DFT results

When a two-dimensional structure of GaInSSe (+2% uniaxial strain along a shortest lattice vector, other dimensions held) is calculated with DFT (PBE) (remark: doubtful), the hole effective mass (harmonic mean over directions) is 0.315 m0.